Relaxed structures from a DFT study of the aqueous oxidation of the Si-Sb bond of SiH2(OH)-SbH2 (a cluster model of antimony-doped silicon) by H2O2 with NH3; 3 further explicit waters, its parts already together, multistep oxidation

They can include metastable forms and fragments. Learned potentials proposed many of the starting structures.

The reactants' complex (16 H, 1 N, 6 O, 1 Sb and 1 Si atoms, singlet), relaxed in B3LYP-D4 in a continuum of water:
25
pbc="F F F"
O -0.997 0.399 -0.625
Si -0.891 1.328 -1.946
Sb 1.627 1.865 -2.414
O -2.291 -0.165 2.203
O -2.944 -0.286 0.918
N 0.804 0.865 1.336
O 2.691 -0.906 0.076
O -0.58 -2.259 2.105
O 0.208 -1.921 -0.491
H -2.223 0.029 0.272
H -1.419 0.652 -3.172
H -1.665 2.6 -1.808
H 1.233 3.142 -3.498
H 1.687 2.954 -1.082
H -1.694 -0.964 2.221
H -0.296 -2.255 1.156
H 0.475 0.515 2.24
H 1.063 1.852 1.428
H 0.038 0.747 0.601
H 3.02 -0.424 -0.699
H 1.879 -1.368 -0.244
H 1.627 0.311 1.02
H -0.998 -3.123 2.243
H -0.058 -2.53 -1.196
H -0.296 -1.06 -0.645

The products' complex (16 H, 1 N, 6 O, 1 Sb and 1 Si atoms, singlet), relaxed in B3LYP-D4 in a continuum of water:
25
pbc="F F F"
O -0.955 1.305 1.881
Si -1.556 1.758 0.398
Sb -0.961 -1.456 -0.744
O 0.966 1.622 -2.253
O -1.079 0.769 -0.79
N -0.214 -3.764 -1.16
O 2.631 2.267 -0.196
O -2.071 -1.007 2.959
O 1.665 0.714 1.826
H 0.026 1.12 1.911
H -3.028 1.755 0.599
H -1.1 3.138 0.079
H 0.691 -1.269 -0.319
H -0.641 -1.318 -2.421
H 1.301 0.851 -2.735
H 0.178 1.282 -1.738
H -0.929 -4.291 -1.669
H -0.046 -4.256 -0.278
H 0.65 -3.812 -1.707
H 2.049 2.065 -0.975
H 2.494 3.21 -0.017
H -2.104 -1.602 2.193
H -1.677 -0.18 2.598
H 1.665 -0.182 1.454
H 2.042 1.281 1.104

An intermediate (16 H, 1 N, 6 O, 1 Sb and 1 Si atoms, singlet), relaxed in B3LYP-D4 in a continuum of water:
25
pbc="F F F"
O 0.269 1.032 -0.673
Si 0.56 1.973 0.725
Sb 2.667 3.386 -0.555
O -2.016 1.233 1.343
O -0.62 1.02 1.694
N 0.94 -1.781 -0.201
O -2.087 -0.285 -0.997
O -0.178 -1.557 2.373
O -1.293 -2.853 -1.619
H 0.738 1.353 -1.459
H 1.567 1.509 1.721
H -0.184 3.249 0.87
H 3.562 1.988 -1.036
H 1.952 3.498 -2.125
H -2.16 0.613 0.587
H 1.891 -2.135 -0.341
H 0.252 -2.329 -0.76
H 0.876 -0.788 -0.492
H 0.667 -1.831 0.807
H -1.227 0.197 -1.074
H -2.686 0.15 -1.624
H -0.36 -0.596 2.2
H 0.384 -1.571 3.162
H -1.716 -1.981 -1.429
H -1.797 -3.496 -1.098

An intermediate (16 H, 1 N, 6 O, 1 Sb and 1 Si atoms, singlet), relaxed in B3LYP-D4 in a continuum of water:
25
pbc="F F F"
O 1.419 -1.713 3.391
Si 1.347 -1.005 1.911
Sb 1.806 -0.706 -2.266
O -1.011 -0.014 2.125
O -0.232 -0.941 1.322
N -1.543 -1.656 -1.115
O 1.464 2.313 -0.378
O -1.095 1.979 0.376
O -2.515 0.897 -1.721
H 1.263 -1.179 4.186
H 1.993 -1.916 0.954
H 1.887 0.366 1.966
H 2.524 -0.254 -3.776
H 3.269 -1.492 -1.784
H -1.083 0.772 1.5
H -1.153 -1.537 -0.161
H -2.201 -2.441 -1.142
H -2.015 -0.76 -1.391
H -0.751 -1.827 -1.757
H 2.037 2.228 0.4
H 1.67 1.504 -0.922
H -0.149 2.144 0.103
H -1.419 2.822 0.73
H -2.053 1.363 -0.982
H -3.46 1.053 -1.568
